Calculated properties

Crystal	Case	Theory	Remark	Mean number of adsorbate–substrate bonds [per molecule]	N(molecule)–Al(surface) bond length [Å]
bare Al(111)	ordered monolayer of the amine C6H7N (R-NH2 → RNH2*, R = phenyl), 4.84 molecules per nm², 2 per cell	rev-vdW-DF2	not every molecule is bonded to the surface	0.5	2.13